First-principles data

formula  space group  method  result
tetragonal SrCaZnN2  I4mm  r2SCAN + SOC  energy separation of the spin-split valence bands 0.00 meV; spin splitting of the conduction band 0.00 meV
monoclinic C2H6NO4RbS2  P21/c  r2SCAN + SOC  energy separation of the spin-split valence bands 0.00 meV; valence-band spin-splitting coefficient α 0.00 eV Å; spin splitting of the conduction band 0.00 meV; spin-splitting strength α in the conduction band 0.00 eV Å
tetragonal Cs2ZnF4  I4/mmm  r2SCAN + SOC  energy separation of the spin-split valence bands 0.00 meV; valence-band spin-splitting coefficient α 0.00 eV Å; spin splitting of the conduction band 0.00 meV; spin-splitting strength α in the conduction band 0.00 eV Å
orthorhombic Sc2O2S  Fddd  r2SCAN + SOC  energy separation of the spin-split valence bands 0.00 meV; valence-band spin-splitting coefficient α 0.00 eV Å; spin splitting of the conduction band 0.00 meV; spin-splitting strength α in the conduction band 0.00 eV Å
C18H16BrNO4  P21  r2SCAN + SOC  energy separation of the spin-split valence bands 2 meV; spin splitting of the conduction band 1 meV
triclinic C14H11ClN4O2S  P-1  r2SCAN + SOC  energy separation of the spin-split valence bands 0.00 meV; valence-band spin-splitting coefficient α 0.00 eV Å; spin splitting of the conduction band 0.00 meV; spin-splitting strength α in the conduction band 0.00 eV Å
tetragonal HgP2  P43212  r2SCAN + SOC  energy separation of the spin-split valence bands 60 meV; spin splitting of the conduction band 0.00 meV
tetragonal NaAg2AsS4  I-42m  r2SCAN + SOC  energy separation of the spin-split valence bands 5 meV; valence-band spin-splitting coefficient α 0.17 eV Å; spin splitting of the conduction band 0.00 meV